Q: What does r2SCAN with HSE06 band edges give for a ZrNi/SiGe(001) Schottky contact (remark: this method failed its lab check)?
A: The φBn is 0.47 eV and the φBp is 0.56 eV.

Q: What does r2SCAN+rVV10 give for Ra(100) on Ba4As2O(001) (remark: this method failed a lab check: work of separation)?
A: The interfacial work of separation is 0.71 J m⁻².

Task: estimate the r²SCAN result for a-HfO2 with a crystalline MoNi overlayer (remark: a learned potential made the glass; this method failed its lab check).
Answer: eWF 4.220 eV

Q: What does r2SCAN+rVV10 give for P4/nmm TaMoN(001) on Fm-3m TaC(100)?
A: The interfacial work of separation is 3.81 J m⁻², the shortest nearest-neighbor distance across the interface is 2.20 angstrom and the contact potential difference (CPD) is -0.78 eV.